Formula; Space group; Case; Theory; Remark; Result
amorphous Ga-Zn oxide (Ga:Zn = 1:5); -; "O atom (of a hydroxyl; neighbours Zn at 1.92 Å (which has 4 O), Zn at 2.08 Å (5 O), Zn at 2.09 Å (4 O); H at 1.003 Å; 1.0 Å from the defect) at interstitial H (charge +1; as a hydroxyl; nearest metals Zn at 2.5 Å, Zn at 2.6 Å, Zn at 2.6 Å, Zn at 2.7 Å and Zn at 2.7 Å)"; r2SCAN ΔSCF; "a learned potential made the glass; includes a lasting rearrangement of the glass; without the cell's charged background, about 0.2 eV higher per unit of positive charge"; XPS chemical shift ΔEb of the O 1s level relative to its mean in the defect-free film 1.42 eV
(101) surface of α-cristobalite SiO2 with a single-silanol density of 4.9 nm⁻²; -; "O atom (in C5H7CuO2; bonded to C and Cu; one of 2 alike) of the adsorbed product of the step O-H* + Cu(acac)2 → O-Cu(acac)* + Hacac, adsorbate coverage of 0.61 per nm²"; PBEsol ΔSCF on r2SCAN+rVV10 geometries; "not checked against measurements; the product may have lower forms"; O 1s CLS relative to O coordinated to 2 H in an isolated H2O molecule -1.94 eV
hydroxylated hexagonal La2O3(0001), with 10.0 OH per nm²; -; "surface O atom (bonded to H and La, and to Al of the adsorbate; 1.1 Å above the adsorbate-free surface's top heavy atom) beside the adsorbed product of the step O-H* + O-AlMe(OiPr)* → (O)2Al(OiPr)* + CH4 (earlier: AlMe2(OiPr) monomer binds at O-H and loses Me as CH4), coverage 0.83 per nm²"; PBEsol ΔSCF on r2SCAN+rVV10 geometries; "its lab check passed, but had no case like this; one of several forms of this termination; the surface is metastable, as it has a lower form; the substrate's O line converged slowly; the product may have lower forms; a little less sure, as it converged slowly"; binding energy offset of the oxygen 1s photoemission peak from the substrate's own peak 3.27 eV
non-crystalline In-Zn oxide of metal composition In:Zn = 1:5; -; "O atom (of a hydroxyl; neighbours Zn at 1.98 Å (which has 4 O), Zn at 2.01 Å (4 O), Zn at 2.07 Å (4 O); H at 0.982 Å; 0.98 Å from the defect) at two interstitial H from a split H2 (charge 0; as one H on metal and a hydroxyl; the metals nearest to either H are Zn at 1.7 Å, Zn at 1.7 Å, Zn at 2.3 Å, Zn at 2.4 Å and Zn at 2.6 Å)"; LAK ΔSCF on r2SCAN geometries; a learned potential made the glass; XPS chemical shift ΔEb of the O 1s level relative to its mean in the defect-free film 2.03 eV
amorphous indium gallium zinc oxide with an atomic ratio of In:Ga:Zn = 1:4:1; -; "O atom (neighbours Ga at 1.86 Å (which has 4 O), Ga at 1.87 Å (4 O), In at 2.10 Å (4 O); 2.46 Å from the defect) at interstitial H (charge -1; as H on metal; nearest metals Ga at 1.8 Å, In at 1.9 Å, Ga at 2.8 Å, Ga at 3.0 Å and Zn at 3.2 Å)"; LAK ΔSCF on r2SCAN geometries; "not checked against measurements; a learned potential made the glass; usually not the lowest form at this charge; without the cell's charged background, about 0.2 eV higher per unit of positive charge"; XPS chemical shift ΔEb of the O 1s level relative to its mean in the defect-free film -0.48 eV
non-crystalline Ta2O5 carrying 4.7 OH per nm² of surface; -; "O atom (in C2H3O2; bonded to C, and to Ta of the surface) of reacted acetic acid (split into C2H3O2 (on Ta) and H (on O)), adsorbate coverage of 0.79 per nm²"; r2SCAN ΔSCF on r2SCAN+rVV10 geometries; "not checked against measurements; one small patch, and a learned potential made the glass; the surface is metastable, as it has a lower form; other products may be lower"; "O 1s binding energy shift relative to O bonded to C in gas-phase AcOH -1.78 eV; initial-state component of the O 1s binding energy shift with respect to O bound to C in gaseous AcOH 0.27 eV; core-hole screening part of the O 1s CLS relative to O bonded to C in an isolated AcOH molecule -2.05 eV"
non-crystalline In-Ga oxide of metal composition In:Ga = 1:5; -; "O atom (neighbours Ga at 1.81 Å (which has 4 O), Ga at 1.84 Å (4 O), Ga at 2.04 Å (3 O); 2.94 Å from the defect) at an O vacancy (charge 0; the missing O was bonded to 4 Ga; nearest metals Ga at 1.5 Å, Ga at 2.0 Å, Ga at 2.3 Å, Ga at 2.4 Å and Ga at 3.3 Å)"; r2SCAN ΔSCF; "not checked against measurements; a learned potential made the glass"; XPS chemical shift ΔEb of the O 1s level relative to its mean in the defect-free film 0.09 eV
non-crystalline In-Ga oxide of metal composition In:Ga = 2:1; -; "O atom (of a hydroxyl; neighbours Ga at 1.93 Å (which has 6 O), In at 2.08 Å (5 O); H at 1.011 Å; 1.01 Å from the defect) at an O vacancy holding two H (charge +2; as one H on metal and a hydroxyl; the missing O was bonded to 2 In and 2 Ga; nearest metals Ga at 1.8 Å, Ga at 1.9 Å, In at 2.7 Å, In at 3.2 Å and Ga at 3.5 Å)"; HSE06 ΔSCF on r2SCAN geometries; "a learned potential made the glass; includes a lasting rearrangement of the glass; without the cell's charged background, about 0.2 eV higher per unit of positive charge"; XPS chemical shift ΔEb of the O 1s level relative to its mean in the defect-free film 1.32 eV
amorphous In-Ga-Zn oxide (In:Ga:Zn = 1:1:2); -; "O atom (neighbours Ga at 1.85 Å (which has 4 O), Ga at 1.92 Å (4 O), In at 2.10 Å (6 O); 2.37 Å from the defect) at interstitial H (charge -1; as H on metal; nearest metals Ga at 1.7 Å, Zn at 1.8 Å, Zn at 2.3 Å, Ga at 2.4 Å and Ga at 3.5 Å)"; HSE06 ΔSCF on r2SCAN geometries; "not checked against measurements; a learned potential made the glass; usually not the lowest form at this charge; without the cell's charged background, about 0.2 eV higher per unit of positive charge"; XPS chemical shift ΔEb of the O 1s level relative to its mean in the defect-free film -0.17 eV
non-crystalline Ga-Zn oxide of metal composition Ga:Zn = 1:1; -; "O atom (neighbours Ga at 1.87 Å (which has 4 O), Zn at 1.90 Å (3 O), Zn at 1.97 Å (4 O), Zn at 2.15 Å (4 O); 2.75 Å from the defect) at an O vacancy (charge +2; the missing O was bonded to 4 Zn; nearest metals Zn at 2.3 Å, Zn at 2.5 Å, Zn at 2.7 Å, Zn at 2.7 Å and Ga at 3.3 Å)"; r2SCAN ΔSCF; "not checked against measurements; a learned potential made the glass; without the cell's charged background, about 0.2 eV higher per unit of positive charge"; XPS chemical shift ΔEb of the O 1s level relative to its mean in the defect-free film 0.64 eV
amorphous Ga-Zn oxide (Ga:Zn = 1:2); -; O atom (neighbours Ga at 1.92 Å (which has 4 O), Zn at 1.99 Å (4 O), Zn at 2.00 Å (4 O), Zn at 2.01 Å (4 O)), defect-free, quenched sample 7; HSE06 ΔSCF on r2SCAN geometries; "not checked against measurements; a learned potential made the glass"; XPS chemical shift ΔEb of the O 1s level relative to its mean in the defect-free film 0.18 eV
amorphous InGaZnO4 capped with amorphous SiO2 (model no. 2); -; "O atom (bonded to 3 Si at 1.77 to 1.78 Å; 2.0 Å from the defect's centre; 5.9 Å into the amorphous SiO2 from the interface) at an O vacancy (charge +2; 5.7 Å into the amorphous SiO2 from the interface) in a stack"; r2SCAN ΔSCF on HSE06 geometries; "atoms' shifts narrowly missed their lab check; one small model of the interface; atoms move off their sites"; defect-induced shift in the O 1s binding energy of the same atom 3.58 eV
amorphous In-Ga-Zn oxide (In:Ga:Zn = 2:1:3); -; O atom (neighbours Ga at 1.81 Å (which has 4 O), Zn at 2.05 Å (4 O), In at 2.16 Å (6 O)), defect-free, quenched sample 5; LAK ΔSCF on r2SCAN geometries; "not checked against measurements; a learned potential made the glass"; XPS chemical shift ΔEb of the O 1s level relative to its mean in the defect-free film -0.18 eV
rutile (TiO2); -; substitutional magnesium impurity at the titanium site adjacent to an interstitial hydrogen atom, charge -1, atom: O with 1 H at 0.98 Å, 1 Mg at 2.07 Å and 2 Ti at 2.09 Å, 1.0 Å from the defect; PBEsol ΔSCF on r2SCAN geometries; such values missed their lab check; O 1s core-level binding energy shift from the defect-free crystal 1.38 eV
amorphous In-Ga-Zn oxide (In:Ga:Zn = 2:3:1); -; "O atom (of a hydroxyl; neighbours Ga at 2.18 Å (which has 5 O), In at 2.21 Å (6 O), In at 2.45 Å (4 O); H at 0.971 Å; 0.97 Å from the defect) at interstitial H (charge -1; as a hydroxyl; nearest metals Ga at 2.5 Å, In at 2.7 Å, Ga at 2.9 Å, In at 2.9 Å and Ga at 3.1 Å)"; r2SCAN ΔSCF; "a learned potential made the glass; metals trap two of the electrons, and in HSE06 such forms are almost never as stable as charge +1; without the cell's charged background, about 0.2 eV higher per unit of positive charge"; XPS chemical shift ΔEb of the O 1s level relative to its mean in the defect-free film 0.75 eV
amorphous In-Ga oxide (In:Ga = 3:1); -; "O atom (of a hydroxyl; neighbours Ga at 1.97 Å (which has 4 O), In at 2.34 Å (5 O), In at 2.64 Å (6 O); H at 0.986 Å; 0.99 Å from the defect) at an O vacancy holding two H (charge +2; as one H on metal and a hydroxyl; the missing O was bonded to 2 In and 2 Ga; nearest metals Ga at 1.8 Å, In at 2.4 Å, Ga at 2.4 Å, In at 2.4 Å and Ga at 3.4 Å)"; r2SCAN ΔSCF; "a learned potential made the glass; without the cell's charged background, about 0.2 eV higher per unit of positive charge"; XPS chemical shift ΔEb of the O 1s level relative to its mean in the defect-free film 1.93 eV
In2O3(001) (bixbyite, Ia-3) with an amorphous Al2O3 overlayer; -; "O atom (bonded to 1 Al at 1.74 Å and 2 In at 2.08 to 2.20 Å; 3.1 Å from the defect's centre; 0.1 Å into the bixbyite In2O3 from the interface) at an O vacancy with added F (charge +1; 1.4 Å into the amorphous Al2O3 from the interface) in a stack"; HSE06 ΔSCF; "atoms' shifts narrowly missed their lab check; one small model of the interface"; core-level O 1s binding-energy shift (relative to the mean line inside the bixbyite In2O3 without the defect) 0.81 eV
amorphous HfO2 between TiN(001) electrodes; -; "O atom (bonded to 3 Hf at 2.04 to 2.28 Å; 3.4 Å from the defect's centre; 5.2 Å into the amorphous HfO2 from the electrode's outer plane) at N on O's site (2.4 Å into the amorphous HfO2 from the electrode's outer plane) in a stack"; r2SCAN ΔSCF; "atoms' shifts narrowly missed their lab check; one small model of the interface; the stack has a lower, rebuilt form; includes a wider rearrangement of the stack"; defect-induced shift in the O 1s binding energy of the same atom 0.52 eV
non-crystalline In-Zn oxide of metal composition In:Zn = 1:2; -; "O atom (of a hydroxyl; neighbours Zn at 1.89 Å (which has 4 O), Zn at 1.94 Å (4 O), Zn at 2.05 Å (4 O); H at 1.060 Å; 1.06 Å from the defect) at interstitial H (charge +1; as a hydroxyl; nearest metals Zn at 2.4 Å, Zn at 2.4 Å, Zn at 2.5 Å, Zn at 2.6 Å and In at 2.6 Å)"; r2SCAN ΔSCF; "a learned potential made the glass; without the cell's charged background, about 0.2 eV higher per unit of positive charge"; XPS chemical shift ΔEb of the O 1s level relative to its mean in the defect-free film 1.81 eV
am-Ga2O3; -; O atom (neighbours Ga at 1.90 Å (which has 5 O), Ga at 1.90 Å (5 O), Ga at 1.95 Å (6 O)), sample 8, generated by quenching, no defect introduced; r2SCAN ΔSCF; "not checked against measurements; a learned potential made the glass"; XPS chemical shift ΔEb of the O 1s level relative to its mean in the defect-free film -0.55 eV
cuprite Cu2O; -; substitutional zinc impurity at the copper site adjacent to a vacancy on the copper sublattice, charge 0, atom: O with 3 Cu at 1.86 to 1.87 Å and 1 Zn at 2.02 Å, 1.6 Å from the defect; PBEsol ΔSCF on r2SCAN geometries; such values missed their lab check; O 1s core-level binding energy shift from the defect-free crystal -0.34 eV
ordered Hf0.5Zr0.5O2; Pc; substitutional tungsten impurity at the hafnium site adjacent to a vacancy on the oxygen sublattice, polar orthorhombic phase, Hf and Zr in alternate (001) planes, charge +2, on the O site with 2 Hf at 2.13 to 2.25 Å and 2 Zr at 2.13 to 2.26 Å, atom: O with 1 W at 1.85 Å, 1 Hf at 2.27 Å and 1 Zr at 2.29 Å, 1.9 Å from the defect; PBEsol ΔSCF on r2SCAN geometries; "such values missed their lab check; the ground state's spin is unsure"; "O 1s BE shift referenced to the same crystallographic site in the pristine host 1.04 eV; O 1s core-level binding energy shift relative to the average over O sites in the perfect crystal 0.81 eV"
Si4O5N2 on (001)-oriented Si; -; "O atom (bonded to 2 Si at 1.62 to 1.68 Å with an angle of 129°; 2.1 Å from the defect's centre; 5.3 Å into the amorphous Si4O5N2 from the other interface) at a Si dangling bond (backed by two N and one O) with added Cl (charge 0; 4.2 Å into the amorphous Si4O5N2 from the interface) in a stack"; r2SCAN ΔSCF on HSE06 geometries; "atoms' shifts narrowly missed their lab check; one small model of the interface"; O 1s CLS vs. mean BE inside defect-free a-Si4O5N2 0.50 eV
bare (111)-oriented iridium surface; -; O atom (bonded to 3 Ir of the surface) of the adsorbed product of the step MoO2Cl2 → MoOCl2* + O*, adsorbate coverage of 0.98 per nm²; r2SCAN ΔSCF on r2SCAN+rVV10 geometries; "not checked against measurements; the product may have lower forms"; "O 1s binding energy shift relative to O bonded to Mo in gas-phase MoO2Cl2 (work function of the adsorbate-free surface added) -2.73 eV; O 1s BE shift, initial-state part (adsorbate-free surface WF added, reference: O bonded to Mo in gas-phase MoO2Cl2) 0.79 eV; O 1s BE shift due to final-state effects, referenced to O bound to Mo in MoO2Cl2 vapor (WF of the adsorbate-free surface added to the BE) -3.52 eV"
non-crystalline HfO2 layer over a non-crystalline In3GaZn2O8 underlayer; -; "O atom (bonded to 3 Hf at 2.04 to 2.15 Å; 4.3 Å into the amorphous HfO2 from the interface) in a stack"; PBEsol ΔSCF on HSE06 geometries; "atoms' shifts narrowly missed their lab check; one small model of the interface"; "O 1s chemical shift from the average binding energy in the bulk-like region of the amorphous HfO2 0.08 eV; O 1s binding-energy shift in the initial-state approximation, referenced to the mean line inside the amorphous HfO2 layer 0.01 eV; total minus initial-state O 1s core-level shift (both relative to the mean line inside the amorphous HfO2) 0.07 eV"
β-Si3N4(0001) with 6.0 NH2 and 6.0 NH per nm²; -; "O atom (bonded to C and Ti; accepting an H bond from N; one of 4 alike) of intact adsorbed Ti(OiPr)4, coverage 0.67 per nm²"; HSE06 ΔSCF on r2SCAN+rVV10 geometries; not checked against measurements; core-level O 1s binding-energy shift relative to O bonded to C and Ti in gaseous Ti(OiPr)4 -1.50 eV
non-crystalline In-Zn oxide of metal composition In:Zn = 1:1; -; "O atom (neighbours In at 2.05 Å (which has 4 O), In at 2.06 Å (5 O), In at 2.15 Å (6 O); 3.3 Å from the defect) at an O vacancy (charge +2; the missing O was bonded to 4 In; nearest metals In at 2.3 Å, In at 2.5 Å, In at 2.7 Å, In at 2.8 Å and Zn at 3.1 Å)"; r2SCAN ΔSCF; "not checked against measurements; a learned potential made the glass; includes a lasting rearrangement of the glass; without the cell's charged background, about 0.2 eV higher per unit of positive charge"; XPS chemical shift ΔEb of the O 1s level relative to its mean in the defect-free film 0.26 eV
non-crystalline Al2O3 layer over a non-crystalline InGaZn4O7 underlayer; -; "O atom (bonded to 2 Al at 1.78 to 1.92 Å and 2 Zn at 2.02 to 2.15 Å; 2.7 Å from the defect's centre; 0.2 Å into the amorphous Al2O3 from the interface) at an O vacancy with added F (charge +1; 2.1 Å into the amorphous Al2O3 from the interface) in a stack"; HSE06 ΔSCF; "atoms' shifts narrowly missed their lab check; one small model of the interface"; O 1s CLS vs. mean BE inside defect-free a-Al2O3 0.30 eV
non-crystalline In-Zn oxide of metal composition In:Zn = 5:1; -; "O atom (neighbours In at 2.14 Å (which has 6 O), In at 2.17 Å (5 O), In at 2.20 Å (6 O), In at 2.46 Å (6 O); 3.7 Å from the defect) at an O vacancy holding one H (charge -1; as H on metal; the missing O was bonded to 3 In; nearest metals In at 1.7 Å, In at 2.0 Å, In at 2.3 Å, In at 2.9 Å and Zn at 3.4 Å)"; LAK ΔSCF on r2SCAN geometries; "not checked against measurements; a learned potential made the glass; the structure isn't a minimum in HSE06; it may ionize in a larger cell; metals trap two of the electrons, and in HSE06 such forms are almost never as stable as charge +1; without the cell's charged background, about 0.2 eV higher per unit of positive charge"; XPS chemical shift ΔEb of the O 1s level relative to its mean in the defect-free film -0.39 eV
amorphous indium gallium zinc oxide with an atomic ratio of In:Ga:Zn = 3:1:1; -; "O atom (neighbours Zn at 2.00 Å (which has 4 O), In at 2.10 Å (6 O), In at 2.17 Å (3 O); 2.48 Å from the defect) at an O vacancy with one H 2.7 Å away (charge -1; as H on metal; the missing O was bonded to 4 In; the metals nearest to the vacant site are In at 1.9 Å, In at 2.3 Å, In at 2.6 Å, In at 2.7 Å and In at 2.8 Å)"; HSE06 ΔSCF on r2SCAN geometries; "not checked against measurements; a learned potential made the glass; it may ionize in a larger cell; metals trap two of the electrons, and in HSE06 such forms are almost never as stable as charge +1; without the cell's charged background, about 0.2 eV higher per unit of positive charge"; XPS chemical shift ΔEb of the O 1s level relative to its mean in the defect-free film -1.02 eV
SiO2 on relaxed Si0.25Ge0.75(001); -; "O atom (bonded to 2 Si at 1.61 to 1.68 Å with an angle of 119°; 3.1 Å from the defect's centre; 0.4 Å into the amorphous SiO2 from the interface) at a Ge dangling bond (backed by two Si and one Ge) (charge -1; 0.9 Å into the Si0.25Ge0.75 from the interface) in a stack"; PBEsol ΔSCF on HSE06 geometries; "atoms' shifts narrowly missed their lab check; one small model of the interface; the alloy is an ordered stand-in"; "O 1s CLS vs. mean BE inside defect-free a-SiO2 -1.78 eV; O 1s core-level shift in the initial-state approximation, relative to the average for atoms inside the amorphous SiO2 in the absence of the defect -0.57 eV; final-state term in ΔEB(O 1s), taking the interior mean of the defect-free amorphous SiO2 as zero -1.21 eV"
clean (100) surface of TiN; -; O atom (bonded to W, and to Ti of the surface) of intact adsorbed WOCl4, adsorbate coverage of 0.86 per nm²; r2SCAN ΔSCF on r2SCAN+rVV10 geometries; not checked against measurements; "O 1s binding energy shift relative to O bonded to W in gas-phase WOCl4 (work function of the adsorbate-free surface added) -5.97 eV; O 1s BE shift, initial-state part (adsorbate-free surface WF added, reference: O bonded to W in gas-phase WOCl4) -3.17 eV; O 1s BE shift due to final-state effects, referenced to O bound to W in WOCl4 vapor (WF of the adsorbate-free surface added to the BE) -2.80 eV"